DFT results

DFT (PBEsol) predicts that Mn₃Ni₂ [P4/mmm] (remark: doubtful) has a V/N of 12 Å^3/atom. DFT (PBEsol) predicts that an In substitutional on Zr (In_Zr) (6-fold site) in hexagonal ZrO [P6̄2m] (1-in-18 replacement) has a DOS near EF (about ±0.4 eV) of 0.160 states/eV per atom. DFT (r2SCAN) gives a Sb substitutional on Pd (Sb_Pd) in cubic PdSe₂ (1-in-8 replacement) an a-axis lattice constant of 6.331 Å, an average bond length at the dopant site (6 nearest neighbors) of 2.885 Å and a relative change in volume per atom of 4.594 %. rev-vdW-DF2 gives a sheet of Sb₃Se₄ [C2/m] (2-layer slab) a DOS near EF (about ±0.2 eV) of 0.363 states/eV per atom. DFT (r2SCAN) predicts that a neutral vacancy on the Al sublattice (V_Al) in MnAl₂ [Fddd] (24 atoms per supercell) has an average outward breathing displacement of the defect's nearest neighbours of -0.091 Å and a maximum atomic displacement in the host lattice of 0.424 Å. hybrid DFT (HSE06) gives a Bi substitutional on Ge (Bi_Ge) (site 2 of 3) in Ge₂Si [C222₁] (1-in-32 replacement) (remark: doubtful: it includes the strain energy of another functional's geometry) a ΔE_sub of 1.5 eV. SOGGA predicts that a (10-10) film of KCoCl3 (about 12 Å thick (on the ordered crystal's own axes)) has a magnetization M of 0.6 μB/atom. DFT (r2SCAN) predicts that Nb2WSi2 [P4/mbm] has a C33 of 312.6 GPa, a C44 of 158.6 GPa, a VRH Poisson's ratio of 0.252, a longitudinal wave velocity of the polycrystalline aggregate of 6.617 km s⁻¹, a speed of sound (shear waves, polycrystal) of 3.811 km s⁻¹ and a Debye temperature from elastic wave velocities of 507.8 K. HSE03 predicts that the (100) surface of Ba4AsBr5 [Immm] (4.9 Å film) has an E_vac − E_VBM of 4.0 eV. DFT (r2SCAN) gives a (0 1 0)-oriented Ca₂PtAu surface [Amm2] (d_slab = 3.9 Å) a ⟨dNN⟩ of 2.786 Å, a height difference between the highest and lowest nuclei in the film of 2.772 Å and a shortest interatomic distance of 2.765 Å. DFT (PBEsol) predicts that ZrNbFe₃Co [R3m] (remark: not the ground state) has a formation enthalpy of -0.2 eV atom⁻¹. EAM (force field) gives the (100) surface of Co3Ag2Cu2 [I4mm] (4.0 Å film) a γ_surf of 1.7 J/m2.